With GGA-PBE, we obtain for NaYZr2O6 [Amm2] (at 3 GPa) a longest center-to-vertex distance in the Na coordination polyhedron of 2.412 Å and a dilatation ΔV/V of -2.338 %.